DFT results

Q: What does r2SCAN+rVV10 give for the reaction O-AlMeCl* + O3 → O-AlCl(CH2-OOOH)* (oxidant's insertion; following O-H* + AlMe2Cl → O-AlMeCl* + CH4; the grafted Al is bonded to one O and one OH of the surface) on hydroxylated (101) surface of α-cristobalite SiO2, 4.9 OH nm⁻², all single silanols (surface cell area 1.63 nm²) (remark: not checked against measurements)?
A: The adsorption energy before reaction (negative if bound) is -0.42 eV, the reaction energy (from the separated reactants to the product) is -2.16 eV and the reaction energy (from the separated reactants to the product, at the best site found) is -2.33 eV.